Calculated properties

K2CuAuO4 (Amm2), on the lattice of Rb2CuAuO4 by GGA-PBEsol (remark: without LO-TO splitting) → ω_max(Γ) 621 cm^-1